First-principles data

According to HSE06, the (11$\bar{2}$0) facet of KCrO$_2$ (potassium chromite) (P6$_3$/mmc, hexagonal) (t$_{film}$ = 4.6 Å) (remark: not the ground state) has a mean nearest-neighbour distance of 2.061 angstrom, a separation of the film's two opposite outermost atomic planes of 4.321 angstrom and a smallest interatomic separation of 1.857 angstrom.
According to r2SCAN+SOC, the Zn$_{\mathrm{Al}}$ defect (next to 6 Al, 3 Hf and 3 Nb) in Hf$_3$NbAl$_2$C$_2$ (P3m1, trigonal) (1/8 substitution) has an electronic density of states near the Fermi level (within about 0.4 eV) of 0.346 states/eV per atom.
According to r²SCAN, MnRh$_2$Al$_3$ (P4/mmm, tetragonal) has an electronic density of states near the Fermi level (within about 0.2 eV) of 0.269 states/eV per atom, a spin polarization ratio near the Fermi energy of 3.77 % and a maximum atom-resolved spin moment of 3.011 Bohr magnetons.
At the rVV10 level, the neutral Vac$_{\mathrm{Hf}}$ defect (site 1 of 2) in Hf$_3$PtSe$_8$ (C2/m, monoclinic) (vs. pure elements, 36 atoms/cell) shows a formation energy E$_f$ of 5.85 eV.
According to LDA, the RbKPt$_2$O$_4$(010) surface (Amm2, orthorhombic) (t$_{film}$ = 4.7 Å) (remark: doubtful) has a vacuum work function of 3.00 eV.
At the r²SCAN level, the Al$_{\mathrm{Si}}$ defect (site 5 of 6) in Ti$_3$VSi$_8$ (C2, monoclinic) (1/24 substitution) shows an a of 3.503 angstrom, a cell length b of 13.28 angstrom, a lattice parameter c of 7.144 angstrom, a mean dopant–neighbour distance over the 8 closest atoms of 2.646 angstrom and a volumetric strain based on volume per atom of 0.249 %.
At the r2SCAN+SOC level, the (010) surface of Ga3NAsSb (Cm) (7.6 Å film) shows a CBM depth below vacuum of 3.80 eV.
At the vdW-DF-cx level, the Pd$_8$Zn$_2$Sb(110) surface (C2/m, monoclinic) (t$_{film}$ = 11.6 Å) (remark: doubtful: it includes the strain energy of another functional's geometry) shows an E$_{surf}$ of 1.92 J m-2.
At the r²SCAN level, a neutral Co vacancy in MnFe4Co3 (R-3m) (32-atom cell) shows an avg. 1NN radial relaxation around the defect (+ outward, − inward) of -0.081 angstrom and a greatest distance moved by any host atom of 0.122 angstrom.
At the PBEsol level, the FrCdP(100) surface (P4/nmm, tetragonal) (t$_{film}$ = 6.7 Å) shows an E$_{surf}$ of 0.42 J m-2.
At the HSE06 level, the Zn$_{\mathrm{Cd}}$ defect in a sheet of CdI$_2$ (cadmium iodide) (1/16 substitution) shows an IP of 7.03 eV.
At the MACE-MPA-0 (machine-learned potential) level, NaAg3Al2B2S8 (C2) shows a G$_{VRH}$ of 22.14 GPa, a polycrystalline Young's modulus (Hill) of 59.84 GPa, a highest Gamma-point phonon wavenumber of the calculated cell of 576.3 cm^-1, a ν$_H$ of 0.351, a speed of sound (longitudinal, polycrystalline) of 5.141 km s⁻¹ and an isotropic aggregate V$_S$ of 2.462 km s⁻¹.
At the r2SCAN+D3(BJ)-ATM level, the neutral As$_{\mathrm{Ca}}$ defect (10-fold site) in Ca$_2$Zn$_2$As$_3$ (P$\bar{1}$, triclinic) (28 atoms per supercell) shows a calculated electronic gap between occupied and empty levels of 0.000 eV.
According to PBEsol, the (010) surface of Zr2TiN2 (C2/m) (4.6 Å film) has a vacuum work function of 3.12 eV.
At the HISS level, the IrZn$_2$Ge(0001) surface (P6$_3$/mmc, hexagonal) (t$_{film}$ = 12.3 Å) shows an electronic density of states near the Fermi level (within about 0.2 eV) of 0.156 states/eV per atom.
According to r²SCAN, the neutral Vac$_{\mathrm{Ge}}$ defect in ScGeNbO$_6$ (P4$_2$nm, tetragonal) (vs. pure elements, 36 atoms/cell) has a formation energy E$_f$ of 11.32 eV.